Q: What does DFT-r2SCAN give for AlMnZr$_2$ (space group P4/mmm)?
A: The ρλ product along the least favorable axis is 51.0 ×10⁻¹⁶ Ω m².

Task: estimate the r²SCAN+rVV10 result for AsCl$_6$CuRb (space group C2).
Answer: valence band effective density of states N$_v$ at room temperature 7.3e+20 per cm³, splitting between the top valence band and the next same-spin band 0.03 eV and energy distance to the opposite-spin VBM 0.08 eV

Task: estimate the r²SCAN+rVV10 result for Ba$_3$Bi (space group P2$_1$/m).
Answer: calculated band-gap energy (incl. SOC) 0.00 eV

Q: What does DFT-r2SCAN give for Cu$_2$GaLaSn (space group P4/nmm)?
A: The ρλ product along the least favorable axis is 20.7 ×10⁻¹⁶ Ω m².

Task: estimate the HSE06 + spin-orbit coupling result for Sb$_2$SrZn$_2$ (space group P$\bar{3}$m1).
Answer: m$_e$* 0.13 mₑ

Task: estimate the DFT-r2SCAN result for Pb$_3$Th$_5$ (space group P6$_3$/mcm).
Answer: electric field gradient (EFG) V$_{zz}$ at lead nuclei -14.5 ×10²¹ V/m² and electric field gradient asymmetry η at the lead nucleus 0.89

Q: What does DFT-r2SCAN give for Ga$_5$MgZn$_2$ (space group Immm)?
A: The CIELAB lightness L* is 93, the colour parameter a* is 0.00, the colour coordinate b* is 1 and the C* value in CIELAB color space is 1.

Q: What does DFT-r2SCAN give for YPd8 (space group I4/mmm)?
A: The real part ε$_1$ of the complex permittivity for 633 nm light is -7.8 and the imaginary permittivity ε″ at 633 nm is 16.

Task: estimate the r²SCAN+rVV10 result for CsI$_6$K$_2$La (space group R3).
Answer: mean net atomic charge of Cs from Bader analysis 0.84 e, mean net atomic charge of K from Bader analysis 0.83 e, mean net atomic charge of La from Bader analysis 1.91 e and mean net atomic charge of I from Bader analysis -0.73 e

Q: What does r²SCAN+U give for Fe$_3$Ni$_2$O$_{24}$P$_6$Te (space group R3)?
A: The electric field gradient (EFG) V$_{zz}$ at tellurium nuclei is -7.25 ×10²¹ V/m² and the electric field gradient asymmetry η at the tellurium nucleus is 0.00.

Q: What does r²SCAN+U give for CaMnO$_6$RuSr (space group P2$_1$)?
A: The Mn local moment is 3.21 μ_B and the Ru local moment is -1.39 μ_B.

Q: What does r²SCAN+U shifted to the HSE06 gap give for Cl$_6$KMgU (space group P$\bar{3}$1c)?
A: The n$_{⊥c}$ (λ = 589 nm) is 1.72 and the index of refraction for c-polarized light (589 nm) is 1.68.